{"formula": "amorphous phase of InGaZnO4 (270 K/ps quench)", "case": "Ga atom (neighbours O at 1.85, 1.91, 1.96 and 2.06 Å; H at 1.67 Å; nearest metal Zn at 3.05 Å; 1.67 Å from the defect) at interstitial H (charge -1; as H on metal; nearest metals Ga at 1.7 Å, In at 2.3 Å, Ga at 2.5 Å, Ga at 2.6 Å and Zn at 3.1 Å)", "xc": "LAK on r²SCAN geometries", "remark": "such values missed their lab check; a learned potential made the glass; usually not the lowest form at this charge; the sign means little, as η is near 1", "⁷¹Ga quadrupole coupling constant (C_Q) [MHz]": 11.2, "EFG tensor asymmetry": 0.94}